Computed values

crystal	system	functional	remark	result
hydroxylated bixbyite In₂O₃(111) with 3.4×10¹⁴ cm⁻² bridging OH groups	reaction O-H* + MgCp2 → O-Mg(C5H5)* + CpH (first ligand exchange), periodic surface cell, 1.78 nm²	transition-state theory on HSE06-D3(BJ)//r2SCAN+rVV10	r2SCAN+rVV10 missed its lab check on barriers; a higher saddle may lie on the way; a lower path may exist	log10 of the rate constant of crossing the barrier in s⁻¹ (from the adsorbed state, 100 °C) -5.9; log10 of the rate constant of crossing the barrier in s⁻¹ (from the adsorbed state, 200 °C) -1.9; log10 of the rate constant of crossing the barrier in s⁻¹ (from the adsorbed state, 300 °C) 0.6; log10 of the rate constant of crossing the barrier in s⁻¹ (from the adsorbed state, 400 °C) 2.4
bare β-Ga2O3(010)	reaction NH3 → NH2* + H* (dissociative adsorption), 1.37 nm² cell	transition-state theory on HSE06-D3(BJ)//r2SCAN+rVV10	r2SCAN+rVV10 missed its lab check on barriers	log10 of the rate constant of crossing the barrier in s⁻¹ (from the adsorbed state, 100 °C) 3.6; log10 of the rate constant of crossing the barrier in s⁻¹ (from the adsorbed state, 200 °C) 5.4; log10 of the rate constant of crossing the barrier in s⁻¹ (from the adsorbed state, 300 °C) 6.7; log10 of the rate constant of crossing the barrier in s⁻¹ (from the adsorbed state, 400 °C) 7.5
α-cristobalite SiO2(101) with 4.9 single silanols per nm²	reaction O-AlMe2* + MeNH2 → O-AlMe(NHMe)* + CH4 (co-reactant's ligand exchange; following O-H* + AlMe3 → O-AlMe2* + CH4; the grafted Al is bonded to one O and one OH of the surface), 1.63 nm² cell	transition-state theory on HSE06-D3(BJ)//r2SCAN+rVV10	r2SCAN+rVV10 missed its lab check on barriers	log10 of the rate constant of crossing the barrier in s⁻¹ (from the adsorbed state, 100 °C) -0.3; log10 of the rate constant of crossing the barrier in s⁻¹ (from the adsorbed state, 200 °C) 2.3; log10 of the rate constant of crossing the barrier in s⁻¹ (from the adsorbed state, 300 °C) 4.0; log10 of the rate constant of crossing the barrier in s⁻¹ (from the adsorbed state, 400 °C) 5.1
ScF₃(100) (6-fold coordinated site)	ligand transfer F* + AlCl(CH3)2 → CH3* + AlFCl(CH3), which hands CH3 to a top Sc atom (originally bonded to 6 F), 1.62 nm^2 surface supercell	transition-state theory on HSE06-D3(BJ)//r2SCAN+rVV10	r2SCAN+rVV10 missed its lab check on barriers; a higher saddle may lie on the way; the products lie above the transition state	log10 of the rate constant of crossing the barrier in s⁻¹ (from the start of the path, 150 °C) 4.4; log10 of the rate constant of crossing the barrier in s⁻¹ (from the start of the path, 250 °C) 6.0; log10 of the rate constant of crossing the barrier in s⁻¹ (from the start of the path, 350 °C) 7.0